First-principles data

Compound & Symmetry & System & Theory & Remark & Result \\
\hline
Co2Si & Fm-3m, no. 225 & +1% isotropic strain within the (001) plane & PBEsol & doubtful & total magnetic moment per atom 0.2 Bohr magnetons per atom \\
LaPd2Al & R-3m & - & PBEsol & - & near-Fermi-level density of states (DOS, window half-width ≈ 0.2 eV) 0.510 states/eV per atom; average band velocity magnitude at E_F 5.404 10⁵ m/s; Hill-averaged shear modulus G_H 32.84 GPa; Young's modulus (Voigt–Reuss–Hill average) 88.17 GPa; elastic modulus C11 157.6 GPa; elastic modulus C12 73.86 GPa \\
HfRuTiSi2 & I-4m2 & - & HISS & - & min. optical phonon freq. at Γ (imag. as negative) 116.6 cm-1 \\
Cu2Zn4GeSi & P-6m2, no. 187 & - & r2SCAN & - & calculated VBM–CBM gap 0.0 eV \\
TiSnTe4 & P3m1 & - & LDA & - & E_form -0.4 eV atom⁻¹ \\
GaPOSe3 & P1, no. 1 & - & MACE-MPA-0 (machine-learned potential) & - & Hill-averaged shear modulus G_H 12.71 GPa; Young's modulus (Voigt–Reuss–Hill average) 32.04 GPa; highest phonon frequency at q = 0 for the cell used in the calculation 894.0 cm-1; Poisson's ratio (Voigt–Reuss–Hill average) 0.260; longitudinal acoustic velocity (polycrystalline average) 3.186 km s⁻¹; polycrystalline transverse sound velocity 1.814 km s⁻¹ \\
Mg2Zn2SnWO8 & C2/m, no. 12 & - & HSE12 & - & atomic volume 11 A^3/atom \\
YScAl2N4 & P4mm, no. 99 & - & r2SCAN+D3(BJ)-ATM & - & min. optical phonon freq. at Γ (imag. as negative) -230.0 cm-1 \\
RbMg4As3 & P4/mmm & on the lattice of RbMg4Sb3 & WC & - & calculated E_g (direct) 0.922 eV \\
Mg2HfO4 & Fd-3m & at 12 GPa & r2SCAN & - & lattice constant a 8.400 Å; mass density 6.525 g/cc; avg. NN distance r_NN 1.962 Å; d_min(O–first shell) 1.932 Å; distance from O to its farthest first-shell neighbor 2.037 Å; change in cell volume -6.247 % \\
PbSn4S5 & R-3m, no. 166 & - & PBEsol & - & elastic modulus C44 52.51 GPa; Poisson's ratio (Voigt–Reuss–Hill average) 0.268; longitudinal acoustic velocity (polycrystalline average) 4.260 km s⁻¹; polycrystalline transverse sound velocity 2.399 km s⁻¹; Debye temperature Θ_D from the average sound velocity 275.3 K \\
I2Br & C2, no. 5 & - & MACE-MPA-0+D3(BJ) (machine-learned potential) & - & atomic volume 41 A^3/atom \\